crystal & symmetry & case & functional & remark & energy relative to its best terrace site [eV] \\
\hline
Cu & Fm-3m & adsorbed atomic Cl on the (111) surface, unreconstructed, with the A step (close-packed, with a square microfacet), on the vicinal (557) surface with terraces 12.4 Å wide, one Cl per 7.6 Å of step, with Cl in the terrace's middle, in an hcp hollow, bonded to 3 Cu of the terrace & RPBE on rescaled PBEsol geometries & not checked against measurements & 0.03 \\